Calculated properties

The etch step (*Si)GeH2Cl + H2O(g) → *SiH + GeH2Cl(OH)(g) (H2O breaking the last Ge-Si back bond) on Si(111), with one H on each top Si atom (1.15 nm² cell) was studied in HSE06-D3(BJ)//r²SCAN+rVV10 with a CCSD(T) cluster correction (remark: r2SCAN+rVV10 missed its lab check on barriers; a lower path may exist), where its barrier height ΔE‡ above the adsorbed pre-reaction complex equals 2.05 eV, its energy of the transition state with respect to the infinitely separated reactants equals 1.85 eV and its Ea,rev (from adsorbed products) equals 1.74 eV. Within r²SCAN, an O atom (bonded to 2 In and 2 Ga; 2.77 Å from the defect) at interstitial H (charge -1; as a hydroxyl; nearest metals Zn at 2.5 Å, In at 2.6 Å, In at 2.7 Å, In at 2.7 Å and In at 2.7 Å) in a-InGaZnO4 cooled at a rate of 3 × 10¹² K/s (remark: not checked against measurements; a learned potential made the glass; metals trap two of the electrons, and in HSE06 such forms are almost never as stable as charge +1; includes a lasting rearrangement of the glass; without the cell's charged background, about 0.2 eV higher per unit of positive charge; with the core hole its sign may differ) is found to have an initial-state O 1s core-level shift (CLS) from the mean O binding energy in the defect-free film of -0.25 eV and an initial-state O 1s core-level shift (CLS) from the same atom's binding energy in the pristine structure of -0.06 eV. Within HSE06 on r²SCAN+rVV10 geometries, polar orthorhombic (Pca21) ZrO2 with Ga on 6.25% of the cation sites and compensating vacancies on 1.56% of the O sites ((001) film at -2% biaxial strain, one quasi-random Zr30Ga2O63 cell) (remark: not checked against measurements) is found to have a computed band gap Eg (counting any defect levels) of 5.2 eV. An added N atom (bonded to 4 Al at 1.80 to 1.99 Å; 5.3 Å into the amorphous Al2O3 from the interface) at an O vacancy with added N (charge -1; 5.3 Å into the amorphous Al2O3 from the interface) in a stack of a-Al2O3/a-In3GaZn2O8 stack was studied in r²SCAN ΔSCF on HSE06 geometries (remark: atoms' shifts narrowly missed their lab check; one small model of the interface), where its core-level N 1s binding energy (on a scale that puts the mean O 1s line of the amorphous Al2O3 at 531 eV, calibrated to one measured line of each element) equals 394.96 eV. B bound to the W vacancy in tungsten carbide (WC) [P-6m2, #187] was studied in PBEsol on rescaled r²SCAN geometries (remark: not checked against measurements), where its log10 of the vacancy concentration per host atom required to trap 50% of the B at 100 °C equals -25.8, its log10 of the vacancy concentration per host atom required to trap 50% of the B at 400 °C equals -14.9 and its log10 of the vacancy concentration per host atom required to trap 50% of the B at 800 °C equals -9.9. thermal ALD of CuAl2 on Al/Cu-terminated θ-CuAl2(101) from [CuCl]3, then Al(N(CH3)2)3, then H2 (doses: 10 Pa for 2 s then 100 Pa for 10 s then 100 Pa for 10 s, with 5 s purges) was studied in a mean-field microkinetic model on optB88-vdW//rev-vdW-DF2 (worse than guessing on published processes) (remark: this model missed its lab check; growth may be false or begin too cold, as the functionals may put it too far downhill; growth from the precursor alone may be false; saturation is unsure, as dense layers rebuild the surface; unlimited, CVD-like growth from an endless supply of gas, off the film's composition, with solid C favoured; the amount may depend on the film's assumed reach), where its net GPC (Al, 400 °C) equals 1200 atoms/nm² and its net GPC (Cu, 400 °C) equals 88 atoms/nm². interstitial O near the interface of HfO2 on Ge(001) (0.5 Å into the Ge from interface 1, the upper (001) face of Ge against HfO2, bonded to 2 Ge at charge +2, bonded to 1 Ge + 1 Hf at charge -2) was studied in HISS (remark: one site in one model; includes a wider rearrangement of the stack; not converged with the cell's size; the same calculation in HSE06 missed its lab check), where its U_eff = E(q+1) + E(q−1) − 2E(q) at q = +1 equals -0.81 eV. The point defect Mo_i in cristobalite-like germanium diselenide [I-42d, #122] (in the growth that favours it most, with chemical potentials relative to the elements of -1.42 eV for Mo) was studied in r²SCAN+rVV10 with HSE06 band edges (remark: a lower state may be missing; not checked against measurements), where its formation energy in the +2 charge state with the Fermi level at the valence band maximum equals 1.09 eV, its formation energy in the +1 charge state with the Fermi level at the valence band maximum equals 2.12 eV, its formation energy in the 0 charge state with the Fermi level at the valence band maximum equals 3.45 eV, its formation energy in the -1 charge state with the Fermi level at the valence band maximum equals 5.39 eV, its formation energy in the -2 charge state with the Fermi level at the valence band maximum equals 6.91 eV and its formation energy in the -3 charge state with the Fermi level at the valence band maximum equals 8.86 eV. The point defect Bi_Si in sinoite (disilicon dinitride oxide) (charge -2, spin 1/2, about C1 symmetry, nucleus: O with 2 Si at 1.61 to 1.66 Å, 5.27 Å from the atom with the most spin) was studied in HSE (remark: this charge is never the stable one), where its principal component of A(¹⁷O) with the smallest absolute value equals -3.69 MHz, its ¹⁷O A-tensor eigenvalue of intermediate magnitude equals -3.79 MHz, its principal component of A(¹⁷O) with the largest absolute value equals -7.04 MHz and its core spin-polarisation contribution to A_iso(¹⁷O) equals 0.77 MHz. Within LAK on r²SCAN geometries, an H atom (neighbours Ga at 1.54 Å (which has 3 O); nearest O at 2.52 and 2.63 Å) at an O vacancy with one H 4.3 Å away (charge 0; as H on metal; the missing O was bonded to 3 Ga; the metals nearest to the vacant site are Ga at 1.7 Å, Zn at 2.0 Å, In at 2.1 Å, Ga at 3.1 Å and Zn at 3.4 Å) in amorphous indium gallium zinc oxide with an atomic ratio of In:Ga:Zn = 1:4:1 (remark: not checked against measurements; a learned potential made the glass; this form is never the stable one in HSE06) is found to have a Fermi contact term of the ¹H hyperfine interaction of 2.5 MHz, a smallest-magnitude eigenvalue of the ¹H hyperfine matrix of 1.8 MHz, an A_mid(¹H) (hyperfine principal value of intermediate magnitude) of 1.8 MHz and a strongest principal hyperfine coupling to the hydrogen-1 nucleus of 3.9 MHz. C on As's site next to Ga on As's site in zinc-blende GaAs [F-43m] (charge 0, spin 1/2, about Cs symmetry, nucleus: Ga with 3 As at 2.41 to 2.48 Å and 1 Ga at 2.52 Å, 2.52 Å from the atom with the most spin, mean of 2 alike) was studied in PBEsol on HSE06 geometries (remark: probably depends on the cell's size; the isotropic part lacks core polarization), where its ⁶⁹Ga isotropic hyperfine coupling equals 150 MHz and its dipolar hyperfine coupling T(⁶⁹Ga) (A∥ = A_iso + 2T) equals 31.1 MHz. Within binary-encounter-Bethe (BEB) theory on G0W0 levels//ωB97X-D3(BJ), gaseous Mn(iPr-amd) (name: (N,N'-diisopropylacetamidinato)manganese) (remark: not checked against measurements) is found to have a peak electron-impact TICS of 31.2 Å² and an electron energy at which the ionization cross section peaks of 74 eV.